Calculated properties

| Compound | System | Functional | Remark | Result |
|---|---|---|---|---|
| a shorted capacitor of polar (Pca21) HfO2 (111) between Ru(0001) electrodes | 6 cation planes thick, hcp Ru strained to fit the film, abrupt single-domain model, polarization counted from cubic fluorite, with 1/2 O removed and 1/2 F added for each outermost cation at its top interface | r2SCAN+rVV10 | not checked against measurements | change in mean electron barrier of both interfaces on polarization reversal (P<sub>up</sub> − P<sub>down</sub>) 0.03 eV; net energy change on reversing the polarization from down to up -0.06 J m⁻²; top electrode (TE) bias at which neither polarisation direction is energetically favoured (first-order approximation) 0.08 V |
| orthorhombic (Pca2_1) Hf<sub>0.5</sub>Zr<sub>0.5</sub>O<sub>2</sub>(001) ferroelectric capacitor with Mo(110) electrodes at zero bias | 8 cation planes thick, ordered alloy, bcc Mo strained to fit the film, abrupt single-domain model, polarization counted from cubic fluorite, with Zr in place of all the outermost cations at its top interface | RPBE on r2SCAN+rVV10 geometries | not checked against measurements | change in mean electron barrier of both interfaces on polarization reversal (P<sub>up</sub> − P<sub>down</sub>) 0.25 eV; net energy change on reversing the polarization from down to up -0.06 J m⁻² |
| orthorhombic (Pca2_1) Hf<sub>0.5</sub>Zr<sub>0.5</sub>O<sub>2</sub>(111) ferroelectric capacitor with Ru(0001) electrodes at zero bias | 6 cation planes thick, ordered alloy, hcp Ru strained to fit the film, abrupt single-domain model, polarization counted from cubic fluorite, with Al in place of the metal of the electrode's first plane at its top interface | PBEsol on r2SCAN+rVV10 geometries | not checked against measurements | change in mean electron barrier of both interfaces on polarization reversal (P<sub>up</sub> − P<sub>down</sub>) -0.03 eV; net energy change on reversing the polarization from down to up 0.27 J m⁻² |
| shorted capacitor of polar (Pca21) Hf0.5Zr0.5O2 (001) on Ti-ended TiN(111) and under Ta(110) | 8 cation planes thick, ordered alloy, rock-salt TiN and bcc Ta strained to fit the film, abrupt single-domain model, polarization counted from cubic fluorite | LDA on r2SCAN+rVV10 geometries | not checked against measurements | change in mean electron barrier of both interfaces on polarization reversal (P<sub>up</sub> − P<sub>down</sub>) 0.53 eV; net energy change on reversing the polarization from down to up -0.04 J m⁻² |
| (0001)-oriented wurtzite-type AlN between Ru(0001) electrodes at zero bias | 8 cation planes thick, hcp Ru strained to fit the film, abrupt single-domain model, with 1 N added for each outermost cation at its top interface | r2SCAN+rVV10 | not checked against measurements | change in mean electron barrier of both interfaces on polarization reversal (P<sub>up</sub> − P<sub>down</sub>) -0.09 eV; net energy change on reversing the polarization from down to up -3.39 J m⁻²; top electrode (TE) bias at which neither polarisation direction is energetically favoured (first-order approximation) 1.26 V |
| a shorted capacitor of polar (Pca21) ZrO2 (111) between Ru(0001) electrodes | 6 cation planes thick, hcp Ru strained to fit the film, abrupt single-domain model, polarization counted from cubic fluorite, with 1/2 O removed for each outermost cation at its top interface | RPBE on r2SCAN+rVV10 geometries | not checked against measurements | change in mean electron barrier of both interfaces on polarization reversal (P<sub>up</sub> − P<sub>down</sub>) -0.12 eV; net energy change on reversing the polarization from down to up -0.16 J m⁻² |
| a shorted capacitor of wurtzite AlN (0001) between Ti-ended TiN(111) electrodes | 8 cation planes thick, rock-salt TiN strained to fit the film, abrupt single-domain model, with 1 N added for each outermost cation at its top interface | TASK on r2SCAN+rVV10 geometries | not checked against measurements; an electrode reconstructed | change in mean electron barrier of both interfaces on polarization reversal (P<sub>up</sub> − P<sub>down</sub>) -0.72 eV |
| a shorted capacitor of polar (Pca21) HfO2 (001) between Ti-ended TiN(111) electrodes | 8 cation planes thick, rock-salt TiN strained to fit the film, abrupt single-domain model, polarization counted from cubic fluorite, with 1/2 O added and 1/2 H added for each outermost cation at its top interface | r2SCAN+rVV10 | not checked against measurements | change in mean electron barrier of both interfaces on polarization reversal (P<sub>up</sub> − P<sub>down</sub>) -0.06 eV; net energy change on reversing the polarization from down to up -0.31 J m⁻²; top electrode (TE) bias at which neither polarisation direction is energetically favoured (first-order approximation) 0.28 V |